DFT results

- CrFe2 (P-3m1), (10-10) surface, 10.3 Å film: MEAM (force field) surface energy 2.5 J/m2
- CoPd (R-3m), (11-20) surface, 4.0 Å film: GGA-PBE surface energy 1.8 J/m2
- B3 aluminum arsenide(110), slab thickness = 8.1 Å: PET-OMAD-S (machine-learned potential) surface energy 0.8 J/m2
- tetragonal AgAlCo(100) (I4mm, #107), slab thickness = 7.2 Å: PET-OMat-S (machine-learned potential) surface energy 1.6 J/m2
- orthorhombic ordered Mg₀.₂₅Zn₀.₇₅O(010) (Amm2, #38), slab thickness = 11.7 Å: MACE-MPA-0 (machine-learned potential) surface energy 2.3 J/m2
- Na2ClF (P4/mmm), (110) surface, 8.0 Å film: SevenNet-0 (machine-learned potential) surface energy 0.1 J/m2
- CGaTa₂ MAX phase(101̄0) (P6₃/mmc, #194), slab thickness = 5.4 Å: PET-OMat-S (machine-learned potential) surface energy 2.5 J/m2
- L10 GaMn(110), slab thickness = 9.4 Å: LDA surface energy 1.9 J/m2
- Sc2Ni2In (P4/mbm), (100) surface, 7.1 Å film: GGA-PBE (remark: doubtful: it includes the strain energy of another functional's geometry) surface energy 1.5 J/m2
- zinc-blende aluminum antimonide(110), slab thickness = 19.8 Å: rSCAN (remark: doubtful: it includes the strain energy of another functional's geometry) surface energy 0.6 J/m2
- monoclinic BiGe₂SbTe₅(010) (Cm, #8), slab thickness = 9.1 Å: GGA-PBEsol surface energy 0.3 J/m2
- trigonal ordered Ga₀.₅Al₀.₅P(112̄0) (P3m1, #156), slab thickness = 9.7 Å: PET-OMat-S (machine-learned potential) surface energy 0.7 J/m2
- orthorhombic CN₂Nb₂Ti(010) (Imm2, #44), slab thickness = 8.7 Å: optB88-vdW (remark: doubtful: it includes the strain energy of another functional's geometry) surface energy 1.7 J/m2
- trigonal N₃Ti₂Zr(101̄0) (P3̄m1, #164), slab thickness = 5.4 Å: rev-vdW-DF2 (remark: doubtful: it includes the strain energy of another functional's geometry) surface energy 3.0 J/m2
- orthorhombic NiRuSi₂(010) (Pmn2₁, #31), slab thickness = 10.9 Å: LDA (remark: doubtful: it includes the strain energy of another functional's geometry) surface energy 3.2 J/m2
- TiNbO4 (Cmmm), (100) surface, 9.9 Å film: GGA-PBEsol surface energy 1.0 J/m2